Computed values

With MACE-MPA-0 (machine-learned potential), we obtain for Ti3Co3Ge2Si (space group P-6) an elastic constant C44 of 106.7 GPa. Calculations on VSiC2 (space group P63mc) with PET-OMat-S (machine-learned potential) yield a minimum optical phonon frequency ω_min at the Γ point (imaginary modes negative) of 99.03 1/cm. With DFT (PBEsol), we obtain for hafnium silicon selenide (space group P4/nmm) (on the lattice of HfSiS) (remark: doubtful: differences from other cells or methods may come from unequal k-meshes, smearings or other settings) a minimum optical phonon frequency ω_min at the Γ point (imaginary modes negative) of 107.7 1/cm. Calculations on Ti2CN (space group Pmm2) (+1.2% biaxial strain in the (100) plane) with GFN1-xTB (tight binding) yield a ΔE vs. the undeformed cell of 4.299 meV/atom and a mean in-plane normal stress in the tension-positive convention of 5.387 GPa. With SevenNet-0 (machine-learned potential), we obtain for In3Sn2 (space group Fmmm) (remark: doubtful: it relaxed to a cell whose proportions differ from the given one's by over 8%; without LO-TO splitting) a top zone-centre optical mode of 67 1/cm. Calculations on ordered Sn0.5Si0.5O2 (space group Cmmm) (+1.5% biaxial strain in the (001) plane) with DFT (PBEsol) yield an ε(0) of 13. With LAK, we obtain for ordered CsGeBr1.5I1.5 (space group Cm) an effective mass of electrons of 0.09 m0. Calculations on HfSnSe4 (space group P-3m1) with hybrid DFT (HSE06) yield a computed band gap Eg of 0.9 eV. With rSCAN, we obtain for MoTaN2 (space group P-6m2) a DOS within ~0.2 eV of EF of 0.573 states/eV per atom and an average Fermi velocity of 3.341 10⁵ m/s. Calculations on HfTi2C3 (space group C2/m) with DFT (PBE) yield an enthalpy of formation of -0.9 eV atom⁻¹. Calculations on Fe2Co2PdNi3 (space group Pmm2) with DFT (PBEsol) yield a computed band gap Eg of 0.0 eV. With SevenNet-0 (machine-learned potential), we obtain for Cu3CdNiSe4 (space group P-43m) an enthalpy of formation of -0.2 eV atom⁻¹. With DFT (PBEsol), we obtain for SnSi7C8 (space group Cm) (-1% biaxial strain in the (001) plane) a longest Sn–neighbour distance in the first coordination sphere of 2.120 angstrom and a strain component in the direction normal to (001) of 0.343 %. Calculations on rhombohedral yttrium oxide fluoride (space group R-3m) with DFT (PBE) yield an effective mass of electrons of 1.34 m0. Calculations on TiMoC (space group P3m1) with r²SCAN+rVV10 (remark: doubtful: it includes the strain energy of another functional's geometry) yield an enthalpy of formation of -0.6 eV atom⁻¹. Calculations on Ge9Si (space group R3m) with DFT (PBE) (remark: doubtful: it includes the strain energy of another functional's geometry) yield an enthalpy of formation of 0.0 eV atom⁻¹. With PET-OMAD-S (machine-learned potential), we obtain for InAl3P2As2 (space group Pmm2) (at 1 GPa) a mean atomic volume of 22 Å3/atom. With DFT (LDA), we obtain for antifluorite dipotassium selenide (space group Fm-3m) (+1.5% biaxial strain in the (001) plane) (remark: doubtful) an orientationally averaged effective hole mass (harmonic average) of 2.697 m0. Calculations on ordered W0.5Mo0.5S0.5Se1.5 (space group P3m1) with TASK yield an effective mass of electrons of 0.66 m0. Calculations on Ru2CO (space group P-6m2) with DFT (LDA) yield a computed band gap Eg of 0.0 eV. Calculations on Be3CdO4 (space group Pm) with DFT (PBEsol) yield a calculated density of 4.459 g/cm3, a mean nearest-neighbour distance of 1.660 angstrom, a lattice parameter along the a axis of 4.562 angstrom, a b-axis lattice constant of 2.819 angstrom, a unit-cell edge length c of 5.893 angstrom and an interaxial angle β in the conventional cell of 91.06 °. Calculations on lanthanum yttriate (space group P-3m1) (+0.8% biaxial strain in the (0001) plane) with PET-OMAD-S (machine-learned potential) yield a ΔE vs. the undeformed cell of 13.87 meV/atom and a mean in-plane normal stress in the tension-positive convention of 0.844 GPa. With DFT (PBE), we obtain for MnPt3O8 (space group C2/m) (+1.5% biaxial strain in the (001) plane) a mean atomic volume of 11 Å3/atom. Calculations on cubic perovskite ScLaO3 (space group Pm-3m) with DFT (PBE) yield an enthalpy of formation of -3.3 eV atom⁻¹.